DFT results

At the HSE06 hybrid DFT level, zinc replacing cadmium in Ag₂CdSnSTe₃ (No. 8) (substitution level 1/4) shows a calculated energy separation between the highest filled and lowest empty states of 0.593 eV. According to r2SCAN meta-GGA, LaYGe₃ (No. 63) has a ΔH_f of -0.83 eV per atom. At the HSE12 level, a Nb₅CrMn₄(110) slab (No. 123) (film thickness 8.6 Å) shows a calculated energy band gap of 0.00 eV. According to SevenNet-l3i5 (machine-learned potential), Au4As4Se3S (P1) (remark: doubtful: it includes the strain energy of another functional's geometry) has a mixing enthalpy with respect to Pca21 AuAsS and Pca21 AuAsSe of -2.426 meV per atom. According to LDA+U, FeCuO₃ (No. 148) (remark: not the ground state) has a largest on-site spin moment of 3.502 μB. At the r2SCAN meta-GGA level, Ba2IrNiO6 (Fm-3m) shows a calculated largest gap near E_F of 0.681 eV and a calculated energy separation between the highest filled and lowest empty states of 0.681 eV. At the SCAN+rVV10 level, a neutral nitrogen monovacancy in Ba₄SrB₃N₆ (No. 229) (calculated in a cell of 28 atoms) shows a D(E) averaged from about 0.4 eV below to about 0.4 eV above E_F of 0.410 states/eV per atom. According to rev-vdW-DF2, In substituting for Zn in Cu2ZnSnS4 (Pmn21) (1 in 4) (remark: doubtful: it includes the strain energy of another functional's geometry) has a substitution energy E_sub of 0.95 eV. According to DFT-LDA, an ordered In₀.₈Ga₀.₂As₀.₈Sb₀.₂(100) slab (No. 119) (film thickness 8.6 Å) has an EA of 4.20 eV. At the DFT (PBEsol) level, an YNbN₂(100) slab (No. 62) (film thickness 11.2 Å) shows a surface energy per unit area of 2.84 J/m2. At the HSE06 hybrid DFT level, a neutral nitrogen monovacancy in Ti₆NO (No. 148) (32-atom host supercell, chemical potentials taken from the elemental phases) (remark: doubtful: it includes the strain energy of another functional's geometry) shows a formation enthalpy of 4.18 eV. At the HSE06 hybrid DFT level, an Y₅PtAu₄(110) slab (No. 123) (film thickness 10.0 Å) shows a workfunction of 3.27 eV. According to r2SCAN meta-GGA, InGaTeS5 (P1) (remark: doubtful) has an orientationally averaged effective hole mass (harmonic average) of 2.459 m₀. At the HSE06 hybrid DFT level, MgZnO2 (P63mc) shows a calculated largest gap near E_F of 3.443 eV and a calculated energy separation between the highest filled and lowest empty states of 3.443 eV. In experiments on Mg0.5Zn0.5O (alloy), the band gap is 4.5 eV (film). At the DFT (PBEsol) level, Pt₂Cu₅ (No. 15) shows a ΔH_f of -0.09 eV per atom. According to r2SCAN+D3(BJ)-ATM, a neutral bismuth monovacancy in AuBiO₂ (No. 12) (32-atom host supercell, chemical potentials taken from the elemental phases) (remark: doubtful: it includes the strain energy of another functional's geometry) has a formation enthalpy of 4.60 eV. At the DFT-LDA level, La₄AsTe₃ (No. 139) (remark: doubtful: it includes the strain energy of another functional's geometry) shows a ΔH_f of -1.60 eV per atom. At the DFT (PBEsol) level, the (11-20) surface of Rb2AgRhCl6 (P-3m1) (10.4 Å film) (remark: doubtful: this method may have relaxed the cell to another structure than the given one) shows a surface energy per unit area of 0.16 J/m2. According to HSE06+D3, an isolated sheet of B₇N₄P₃ (No. 8) (number of layers: 2) (remark: doubtful) has an EA of 2.99 eV. At the HSE06 hybrid DFT level, Na₂Lu₂S₃O (No. 5) (remark: doubtful: the cell's symmetry or starting geometry may have kept it from a lower structure) shows a mixing enthalpy with respect to I41/amd NaLuO₂ and I41/amd NaLuS₂ of 129.2 meV per atom. At the HSEsol+SOC level, an ordered In₀.₂₅Ga₀.₇₅P₀.₂₅As₀.₇₅(11-20) slab (No. 160) (film thickness 6.1 Å) shows an EA of 4.62 eV. At the r2SCAN meta-GGA level, tellurium replacing iodine in SrAcO₂I (No. 107) (substitution level 1/5) shows a substitution energy E_sub of 2.31 eV. At the r2SCAN meta-GGA level, MgLa2FeS6 (R-3) shows a D(E) averaged from about 0.4 eV below to about 0.4 eV above E_F of 0.437 states/eV per atom, a spin polarization near the Fermi level of -76.15 % and a largest on-site spin moment of 1.828 μB. According to r2SCAN meta-GGA, a SrAu₂SnS₄(010) slab (No. 23) (film thickness 15.2 Å) has a calculated energy band gap of 1.62 eV.